Simulation summary

With r²SCAN, we obtain for Ba5SrIn3 [P63/mcm, No. 193] a perceptual lightness L* of 73, an a* of 6, a yellowness (b*) of 4 and a C*_ab of 7.
Calculations on L12 NbZn3 with r²SCAN yield a perceptual lightness L* of 67, an a* of 3, a yellowness (b*) of -5 and a C*_ab of 6.
With r²SCAN, we obtain for Ca3Pd7Ga4 [C2/m, No. 12] a perceptual lightness L* of 80, an a* of 1, a yellowness (b*) of 4 and a C*_ab of 4.
Calculations on Y6Bi3Sb2Se [C2/m, No. 12] with r²SCAN+rVV10 yield a perceptual lightness L* of 68, an a* of 1, a yellowness (b*) of 0.00 and a C*_ab of 1.
Calculations on AgCuSn2Te4 [Fmm2, No. 42] with r²SCAN+rVV10 yield a perceptual lightness L* of 65, an a* of 4, a yellowness (b*) of -4 and a C*_ab of 5.
Calculations on Ba2In3Ga5 [P-4m2] with r²SCAN yield a perceptual lightness L* of 81, an a* of 1, a yellowness (b*) of -2 and a C*_ab of 3.
With r²SCAN, we obtain for Cu12ZnAl3 [P4/mmm, No. 123] a perceptual lightness L* of 81, an a* of 25, a yellowness (b*) of 10 and a C*_ab of 27.
Calculations on Mg2Rh [Cmcm, No. 63] with r²SCAN yield a perceptual lightness L* of 80, an a* of 2, a yellowness (b*) of 9 and a C*_ab of 10.
With r²SCAN, we obtain for CaMg4Pd2 [P42/mnm] a perceptual lightness L* of 89, an a* of -2, a yellowness (b*) of 9 and a C*_ab of 9.
With r²SCAN, we obtain for Pt3Ag2 [I4/mmm, No. 139] a perceptual lightness L* of 86, an a* of -1, a yellowness (b*) of 6 and a C*_ab of 6.
Calculations on Zr6RuTe2 [P-62m, No. 189] with r²SCAN yield a perceptual lightness L* of 79, an a* of 0.00, a yellowness (b*) of 3 and a C*_ab of 3.
With r²SCAN, we obtain for La2ScSnC [P4/mmm, No. 123] a perceptual lightness L* of 73, an a* of -2, a yellowness (b*) of 3 and a C*_ab of 4.
Calculations on BaPt6B4 [P-3m1] with r²SCAN yield a perceptual lightness L* of 74, an a* of -2, a yellowness (b*) of 10 and a C*_ab of 11.
With r²SCAN, we obtain for Nd4MgRu [F-43m, No. 216] a perceptual lightness L* of 81, an a* of -1, a yellowness (b*) of -2 and a C*_ab of 2.
Calculations on MgInGa [P-62m] with r²SCAN yield a perceptual lightness L* of 93, an a* of 0.00, a yellowness (b*) of 0.00 and a C*_ab of 0.00.
Calculations on Ca2Ga3Sn [Cm] with r²SCAN yield a perceptual lightness L* of 80, an a* of -5, a yellowness (b*) of -4 and a C*_ab of 7.
Calculations on ZrRhPd [Cm] with r²SCAN yield a perceptual lightness L* of 77, an a* of 2, a yellowness (b*) of 0.00 and a C*_ab of 2.
Calculations on ScZr2Cu [P4mm, No. 99] with r²SCAN yield a perceptual lightness L* of 79, an a* of 3, a yellowness (b*) of 2 and a C*_ab of 4.
Calculations on V4C3 [R-3m] with r²SCAN yield a perceptual lightness L* of 80, an a* of 0.00, a yellowness (b*) of 6 and a C*_ab of 6.
With r²SCAN+rVV10, we obtain for La4IrSe3 [Cmmm] a perceptual lightness L* of 56, an a* of 2, a yellowness (b*) of -14 and a C*_ab of 14.
Calculations on Mg6Pd2Sn [Immm] with r²SCAN yield a perceptual lightness L* of 88, an a* of 0.00, a yellowness (b*) of 3 and a C*_ab of 3.
With r²SCAN, we obtain for TaNiAu [Imm2, No. 44] a perceptual lightness L* of 76, an a* of 0.00, a yellowness (b*) of -4 and a C*_ab of 4.
Calculations on SrPt2Zn2 [I4/mmm, No. 139] with r²SCAN yield a perceptual lightness L* of 84, an a* of 1, a yellowness (b*) of 11 and a C*_ab of 12.
With r²SCAN, we obtain for Ca6Pd2Si [P-62m, No. 189] a perceptual lightness L* of 74, an a* of 6, a yellowness (b*) of 5 and a C*_ab of 8.